Simulation summary

When a surface Hf atom (bonded to 6 O, and to Cl of the adsorbate; 1.9 Å below the adsorbate-free surface's top heavy atom; one of 2 alike) beside the adsorbed product of the step O-H* + Si2Cl6 → O-Si(SiCl3)Cl2* + HCl (SiCl3 = trichlorosilyl) on hydroxylated (-111) surface of monoclinic HfO2 with 2.3 terminal and 2.3 bridging OH groups per nm² (coverage 0.76 × 10¹⁴ cm⁻²) is calculated with PBEsol ΔSCF on r2SCAN+rVV10 geometries (remark: its lab check passed, but had no case like this; its calibration, in a metal, may not carry over; the product may have lower forms; less sure, as electrons probably drifted into a level that the hole pulls down; less sure for a transition metal in a compound), the core-level Hf 4f7/2 binding energy (from the vacuum level of the adsorbate-free surface, calibrated to one measured line) is 21.13 eV.